{"compound": "β-Si₃N₄(0001) terminated with 6.0 NH₂/nm² and 6.0 NH/nm²", "system": "etch step (*N)2(*NH)SiF + HF(g) → (*N)2SiF2···*NH2 (HF adding across the Si-N back bond (to *NH)), 1.50 nm² cell", "method": "RPBE//r2SCAN+rVV10", "remark": "not checked against measurements", "adsorption energy before reaction (negative if bound) [eV]": -0.40, "reaction energy (from the separated reactants to the product) [eV]": 0.76, "reaction energy (from the separated reactants to the product, at the best site found) [eV]": 0.65}
{"compound": "α-cristobalite SiO2(101) with 4.9 single silanols per nm²", "system": "reaction O-H* + VCl4 → O-VCl3* + HCl (first ligand exchange), 1.63 nm² cell", "method": "RPBE//r2SCAN+rVV10", "remark": "not checked against measurements", "adsorption energy before reaction (negative if bound) [eV]": 0.24, "reaction energy (from the separated reactants to the separated products) [eV]": 0.32, "reaction energy (from the separated reactants to the separated products, at the best site found) [eV]": 0.50, "reaction energy (from the separated reactants to the adsorbed products, before desorption) [eV]": 0.57, "desorption energy of the gaseous product [eV]": -0.24}
{"compound": "clean Ge(001)-(2×1)", "system": "reaction PH2C(CH3)3(g) → PHC(CH3)3* + H* (dissociative adsorption) at neighbouring atoms of two dimers in one row (bare Ge and bare Ge), 2.56 nm² cell", "method": "RPBE//r2SCAN+rVV10", "remark": "not checked against measurements", "adsorption energy before reaction (negative if bound) [eV]": -0.39, "reaction energy (from the separated reactants to the product) [eV]": -0.21}
{"compound": "Si0.5Ge0.5(100)-(2×1), with one H on each dimer atom", "system": "etch step (*Ge)2(*SiH)Ge• + SF6(g) → (*Ge)2(*SiH)GeF + SF5(g) (the dangling bond taking F from SF6), 1.22 nm² cell", "method": "HSE06-D3(BJ)//r2SCAN+rVV10 with a ωB97M-V cluster correction", "remark": "not checked against measurements; one random arrangement of the alloy", "adsorption energy before reaction (negative if bound) [eV]": -0.23, "reaction energy (from the separated reactants to the separated products) [eV]": -0.38, "reaction energy (from the separated reactants to the adsorbed products, before desorption) [eV]": -0.72, "desorption energy of the gaseous product [eV]": 0.34}
{"compound": "Si(111) covered by 1 ML H (one per top Si atom)", "system": "etch step Cl2(g) → Cl (on a further Si) + Cl (on a further Si), with the surface's Si-Si and Si-Si parted, and Si-H formed (the first reaction of Cl2 near the Si-Si back bond of (*Si)SiCl3; once the site has reacted with 2 HCl), 1.15 nm² cell", "method": "rev-vdW-DF2//r2SCAN+rVV10", "remark": "not checked against measurements", "adsorption energy before reaction (negative if bound) [eV]": -0.25, "reaction energy (from the separated reactants to the product) [eV]": -0.81}
{"compound": "hydroxylated α-Al₂O₃(0001) (15.3 bridging OH nm⁻²)", "system": "reaction O-H* + Al(acac)3 → O-Al(acac)2* + Hacac (first ligand exchange), 1.37 nm² cell", "method": "RPBE//r2SCAN+rVV10", "remark": "not checked against measurements; a bond of the adsorbed molecule has already changed; includes a rearrangement of the surface", "adsorption energy before reaction (negative if bound) [eV]": 1.58}
{"compound": "H-covered diamond(111) at 1 monolayer (H : top C = 1:1)", "system": "etch step (*C)3CH + NF2(g) → (*C)3C• + NHF2(g) (NF2• taking H), 0.88 nm² cell", "method": "rev-vdW-DF2//r2SCAN+rVV10", "remark": "not checked against measurements; a state is metallic, and so sensitive to the k-mesh", "adsorption energy before reaction (negative if bound) [eV]": -0.16}
{"compound": "hydroxylated rutile SnO₂(110) with terminal OH at 4.7 nm⁻² and bridging OH at 4.7 nm⁻²", "system": "reaction O-H* + WF6 → O-WF5* + HF (first ligand exchange), 1.29 nm² cell", "method": "r2SCAN+rVV10", "remark": "not checked against measurements; other bonds change too; sensitive to the slab's thickness", "adsorption energy before reaction (negative if bound) [eV]": -0.87}
{"compound": "4H-SiC(0001), with one H on each top Si atom", "system": "etch step (*C)3Si• + HF(g) → (*C)3SiF + H(g) (the dangling bond taking F from HF), 0.98 nm² cell", "method": "rev-vdW-DF2//r2SCAN+rVV10", "remark": "not checked against measurements; on the hexagonally stacked one of this polytype's two terraces", "adsorption energy before reaction (negative if bound) [eV]": -0.20, "reaction energy (from the separated reactants to the separated products) [eV]": -0.45, "reaction energy (from the separated reactants to the adsorbed products, before desorption) [eV]": -0.38}
{"compound": "monoclinic HfO₂(-111) hydroxylated to 2.3 terminal OH/nm² and 2.3 bridging OH/nm²", "system": "reaction O-H* + GaMe3 → O-GaMe2* + CH4 (first ligand exchange), 1.31 nm² cell", "method": "RPBE//r2SCAN+rVV10", "remark": "not checked against measurements; includes a rearrangement of the surface; other bonds change too", "adsorption energy before reaction (negative if bound) [eV]": 0.37}
{"compound": "hydrogen-covered InN(0001)", "system": "reaction GeH4(g) + H* → GeH3* + H2(g) (exchange with a surface group; the molecule's H atom bonds to the surface group's H atom, and the rest of the molecule stays on the surface) at a surface In atom, H on three top atoms in four, 1.30 nm² cell", "method": "HSE06-D3(BJ)//r2SCAN+rVV10", "remark": "not checked against measurements", "adsorption energy before reaction (negative if bound) [eV]": -0.65, "reaction energy (from the separated reactants to the separated products) [eV]": -0.57, "reaction energy (from the separated reactants to the adsorbed products, before desorption) [eV]": -0.76, "desorption energy of the gaseous product [eV]": 0.19}
{"compound": "bare anatase TiO2(101)", "system": "reaction TiCl4 → TiCl3* + Cl* (dissociative adsorption), 1.16 nm² cell", "method": "r2SCAN+rVV10", "remark": "not checked against measurements", "adsorption energy before reaction (negative if bound) [eV]": -1.78, "reaction energy (from the separated reactants to the product) [eV]": -1.70}
{"compound": "amorphous Si2N2O with 1.7 NH2, 3.4 OH and 3.4 NH per nm²", "system": "reaction NH2* + MeOH → OMe* + NH3 (surface group's replacement), 1.18 nm² cell", "method": "r2SCAN+rVV10", "remark": "not checked against measurements; a more strongly bound state lies off this path; one patch of a glass that a learned potential made; the gas binds more strongly elsewhere, from where a barrier would be higher", "adsorption energy before reaction (negative if bound) [eV]": -0.81}
{"compound": "bare InAs film surface, (110) orientation", "system": "reaction WF6 → WF5* + F* (dissociative adsorption), 1.57 nm² cell", "method": "HSE06-D3(BJ)//r2SCAN+rVV10", "remark": "not checked against measurements", "adsorption energy before reaction (negative if bound) [eV]": -0.68, "reaction energy (from the separated reactants to the product) [eV]": -0.22}
{"compound": "clean zincblende ZnS(110)", "system": "etch step *Zn + *SH + HCl(g) → *Zn-Cl + H2S(g) (HCl turning SH into H2S; once the site has reacted with 1 HCl), 1.22 nm² cell", "method": "r2SCAN+rVV10", "remark": "not checked against measurements", "adsorption energy before reaction (negative if bound) [eV]": -0.68, "reaction energy (from the separated reactants to the separated products) [eV]": 0.33}